Compound  Symmetry  Method  Bulk modulus B0 [GPa]
Sr2CuAgF8  Fmmm  GGA-PBEsol  66
MgSnAs2  Pna21  GGA-PBEsol  51
AlSnO3  P-31m  PET-MAD-S 1.6 (machine-learned potential)  113
tetragonal Li2ScBS4  I-4  GGA-PBEsol  49
monoclinic Ca2O2BrCl  C2/m  rVV10  31
monoclinic Ba2CN2BrCl  Cm  HSE06 hybrid DFT  35
orthorhombic SnPtSe4  Imma  PET-MAD-S 1.6 (machine-learned potential)  40
rhombohedral Y2NO  R-3m  GGA-PBEsol  167
monoclinic Te4O4SeS3  Cm  MACE-MPA-0+D3(BJ) (machine-learned potential)  32
monoclinic Ni4NbWAl6  C2/m  PET-OMat-S (machine-learned potential)  153
orthorhombic Mg2Ir2Al  Immm  MACE-MPA-0 (machine-learned potential)  121
cubic ZrPdCu4  F-43m  PET-OMat-S (machine-learned potential)  139
trigonal RbSrRhF6  P312  PET-MAD-S 1.6 (machine-learned potential)  52
cubic MgScPtCu  F-43m  GGA-PBEsol  116
rhombohedral TaNbCuAl3  R3m  GGA-PBEsol  167
tetragonal NiAgBi4  P4/mmm  GGA-PBEsol  72
tetragonal CdAg2TiS4  I-4  GGA-PBEsol  66
trigonal PbSi5C6  P31m  GGA-PBEsol  198
tetragonal TaTi2AlB  P4/mmm  PET-MAD-S 1.6 (machine-learned potential)  161
Sc2NiSb  Amm2  GGA-PBEsol  97
orthorhombic Ca2Cu2SbAs  Imma  SevenNet-l3i5 (machine-learned potential)  45
cubic RuRhP  F-43m  BLYP  189
orthorhombic B3N2P  Imm2  GFN1-xTB (tight binding)  272
rhombohedral NaBiSSe  R3m  PET-MAD-S 1.6 (machine-learned potential)  39
triclinic KRbGa2F6  P1  PET-MAD-S 1.6 (machine-learned potential)  24
orthorhombic PtAg5  Cmmm  PET-OMat-S (machine-learned potential)  104
tetragonal In2SnTe  I-42d  SevenNet-0 (machine-learned potential)  37
orthorhombic Hg4MgS4Te  Imm2  GGA-PBEsol  55
monoclinic In2GaBi3  Cm  PET-OMAD-S (machine-learned potential)  48
tetragonal BeMgZn2Te4  P-42m  GGA-PBEsol  48
tetragonal TaMoSi2As2  P4mm  GGA-PBEsol  178
monoclinic Sr5AsP7  Cm  PET-OMat-S (machine-learned potential)  43